Computed values

the bimolecular gas-phase abstraction step SiCl3 + TiI4 → SiCl3I + TiI3 was studied in ωB97X-D3(BJ), where its r(Ti–I) of the reacting bond in the first reactant equals 2.49 Å, its BO_Mayer(Ti–I) of the reacting bond in reactant 1 equals 1.33 and its Ti partial charge in the first reactant (Hirshfeld scheme) equals 0.17 e.
Within ωB97X-D3(BJ), gaseous TiI2 (name: titanium diiodide) is found to have a titanium–iodine distance (centre to ligand) of 2.582 Å and an angle I-Ti-I of 180 degrees.